First-principles data

B₂MnNb (Amm2, no. 38) | PET-OMat-S (machine-learned potential) | K0 237 GPa
GeMoSi (I4mm, no. 107) | DFT-LDA | lattice parameter along the a axis 3.231 Å | length of lattice vector c 7.970 Å | density 7.851 g/cm^3 | average nearest-neighbor distance 2.604 Å | minimum distance between any two atoms 2.601 Å
ordered CdS₀.₇₅Se₀.₂₅ (R3̄m, no. 166), point defect As_S (site 2 of 2), 1/12 substitution | DFT (PBEsol) | substitutional energy 1.93 eV
ordered W₀.₅Mo₀.₅O₂ (Cm, no. 8) | PBE+D3(BJ) | computed bandgap energy 0.80 eV
W3MoS8 (Pmm2), neutral S vacancy (site 3 of 4), 24-atom cell, from the pure elements | PBE+D3(BJ) | formation enthalpy 3.45 eV
Si₅Sn (P3m1, no. 156), point defect Mg_Si (site 2 of 5), 1/20 substitution | DFT (PBE) | computed energy separation between the highest filled and lowest empty states 0.000 eV
Al2PAs (Cm) | PET-OMat-S (machine-learned potential) | K0 74 GPa
Al₅As₅Ga₂Sb₂ (R3m, no. 160), neutral point defect Sb_Al (site 3 of 5), 42-atom simulation cell, with respect to the elemental phases | PET-MAD-S 1.6 (machine-learned potential) | formation enthalpy 2.79 eV
Ge₅Si₆Sn (P3m1, no. 156), point defect Al_Si (site 3 of 6), x_Al = 16.7% | DFT (PBEsol) | lattice parameter along the a axis 3.960 Å | length of lattice vector c 20.02 Å | ⟨d⟩ from the doped site to its 4 NNs 2.499 Å | atomic volume change ΔΩ/Ω0 1.843 %
MoS₄Sn (P6̄m2, no. 187), neutral point defect V_S (next to 3 Mo), biaxially strained by +2.4% in the (0001) plane, cell of 24 atoms | HSE06 hybrid DFT (remark: doubtful: the moment doesn't fit the electron count, so bands are partly filled on this k-mesh) | computed energy separation between the highest filled and lowest empty states 0.000 eV | total spin magnetic moment of the cell 2.5 μ_B | maximum site-projected spin moment 0.996 μ_B
MoS₂Te₂W (Cm, no. 8), nanosheet, layer number N = 1 | r2SCAN+D3(BJ) | electron affinity 3.82 eV
KNbO3 (Pm), neutral Nb vacancy, 30-atom cell | RPBE | total spin magnetic moment of the cell 0.999 μ_B | maximum site-projected spin moment 0.781 μ_B
Ge3Si3N8 (C2), neutral N vacancy (site 3 of 4), 28-atom cell | DFT (PBEsol) | maximum site-projected spin moment 0.192 μ_B
(101̄0) wurtzite CdS surface, 10.9 Å thick film | SevenNet-l3i5+D3(BJ) (machine-learned potential) | specific surface energy 0.49 J/m2
MoNbS₂Se₂ (P6̄m2, no. 187), point defect In_Nb, 1/4 substitution | PBE+D3(BJ) | mean density of states in a window of roughly ±0.4 eV centred on EF 0.335 states/eV per atom
HfO₄W (Cmmm, no. 65), point defect In_W, 1/4 substitution | DFT (PBEsol) | mean density of states in a window of roughly ±0.4 eV centred on EF 0.451 states/eV per atom
(001) C₅NbTa₂V₂ surface (Immm, no. 71), 7.7 Å thick film | SevenNet-l3i5 (machine-learned potential) | specific surface energy 2.85 J/m2
Ge₄Se₂SnTe₃ (Cm, no. 8), point defect Bi_Se (site 2 of 2), 1/6 substitution | DFT (PBEsol) | lattice parameter along the a axis 7.379 Å | b lattice parameter 4.113 Å | length of lattice vector c 16.99 Å | ⟨d⟩ from the doped site to its 6 NNs 2.931 Å | atomic volume change ΔΩ/Ω0 1.035 %
GeMnP₂Se₆, nanosheet | DFT (PBE) | maximum site-projected spin moment 4.550 μ_B
AuNiSn, film, in (001) orientation,, roughly 12 angstroms thick | r2SCAN+rVV10 | mean density of states in a window of roughly ±0.2 eV centred on EF 0.650 states/eV per atom
HfNF (F-43m), Zr substituting for Hf, 1 in 16 | DFT-LDA | computed widest gap in the density of states around EF 3.680 eV | computed energy separation between the highest filled and lowest empty states 3.680 eV
ordered GaTe₀.₂₅Se₀.₇₅, nanosheet | DFT (PBEsol) (remark: doubtful) | IP 5.58 eV
Au (Cmcm), under +0.8% of biaxial strain in the (11-20) plane | DFT (PBE) | b lattice parameter 5.101 Å | length of lattice vector c 4.912 Å
Lu₂NbO₈V (I4̄, no. 82), point defect Ti_Lu (site 2 of 2), 1/4 substitution | DFT (PBEsol) | lattice parameter along the a axis 4.954 Å | length of lattice vector c 10.78 Å | ⟨d⟩ from the doped site to its 8 NNs 2.179 Å | atomic volume change ΔΩ/Ω0 -4.085 %
Cu₂S₂Se₂W (Cmm2, no. 35), nanosheet, layer number N = 1 | PBE+D3(BJ) | hole eff. mass (directional harmonic avg.) 0.506 mₑ
6H-CdI2 (P3m1), sheet, 4 layers | r2SCAN+D4 | electron affinity 3.87 eV
CoNi₂Si₆ (Immm, no. 71) | r2SCAN+rVV10 | mean density of states in a window of roughly ±0.2 eV centred on EF 0.125 states/eV per atom
Al₄GaInN₆ (P3m1, no. 156), point defect O_N (site 4 of 6), 1/18 substitution | DFT (PBEsol) | computed widest gap in the density of states around EF 1.036 eV | computed energy separation between the highest filled and lowest empty states 0.000 eV
(010) ordered Sb₂Se₀.₅Te₂.₅ surface (Cm, no. 8), 8.5 Å thick film | DFT (PBEsol) | computed bandgap energy 0.75 eV
Li6CdTl5 (P3m1), Al substituting for Li (site 6 of 6), 16.7% Al | WC | mean density of states in a window of roughly ±0.4 eV centred on EF 0.334 states/eV per atom
BrPPt₂ (R3m, no. 160), nanosheet, 2 ML | DFT (PBE) (remark: doubtful) | IP 5.32 eV
HfMoN₃Zr (P3m1, no. 156), neutral point defect V_Zr (site 1 of 2), 48-atom simulation cell, with respect to the elemental phases | PET-OMAD-S (machine-learned potential) | formation enthalpy 3.01 eV